DFT results

When Cr1 Fe3 O6 (space group Cmc2_1) is calculated with r²SCAN+U, the calculated band gap is 1.6 eV.

We ran r²SCAN+U on B2 Cr1 Na1 O5 (space group P-1) and found that its formation energy is -2.4 eV/atom.

We ran r²SCAN+U on F5 Mn3 O1 (space group C2/m) and found that its capacity on filling it with Li is 48 mAh/g and its mean voltage of filling it with Li is 2.53 V.

We ran r²SCAN+rVV10 on Br2 Cu1 Tl1 (space group I-42d) and found that its volume is 27 Å³/atom.

We ran r²SCAN on Ca2 F1 N1 (space group Fd-3m) and found that its net magnetic moment is 0.0 μB/atom.

We ran r²SCAN+U on B6 Cr4 O15 (space group R3) and found that its net magnetic moment is 0.0 μB/atom.

When Cr1 I3 Rb1 (space group Pnma) is calculated with r²SCAN+rVV10, the calculated least direct gap is 0.32 eV.

When cubic CsVF3 is calculated with r²SCAN, the net magnetic moment is 0.0 μB/atom.